Computed values

Task: estimate the r2SCAN+rVV10 result for a (150)-oriented surface of orthorhombic Sr2MgP2 (space group Cmc21, orthorhombic).
Answer: γ_surf 0.9 J m-2

Task: estimate the derived from AFQMC on cohesion (with the RPA's size correction) result for HgZnO2 (space group R-3m).
Answer: electron correlation contribution to the cohesive energy 1.76 eV per atom

Q: What does r2SCAN+rVV10 give for hexagonal RbAgTe (space group P63/mmc, hexagonal)?
A: The B_0 is 28 GPa.

Q: What does AFQMC on the volume (against r2SCAN) give for cubic Na2PtH6 (space group Fm-3m, cubic)?
A: The volume correction ΔV/V from AFQMC is -0.8 %.

Task: estimate the HSE06 result for CaPb3Se4 (space group Cmmm).
Answer: calculated direct band gap 1.00 eV

Q: What does r2SCAN+rVV10 give for orthorhombic TiP2S6 (space group Fdd2, orthorhombic)?
A: The S release energy relative to solid S is 0.41 eV per S atom and the first-stage gravimetric sulfur release capacity is 42.4 %.

Task: estimate the r2SCAN+rVV10 result for orthorhombic Al2Te2Se (space group Imm2, orthorhombic).
Answer: G 19 GPa and modulus of elasticity in tension 47 GPa

Q: What does r2SCAN give for monoclinic Ni3FeS4 (space group C2/m, monoclinic)?
A: The crystallographic density D_x is 5.20 g/cm3, the energy relative to competing phases is 33 meV/atom and the cohesive energy per atom is 4.27 eV per atom.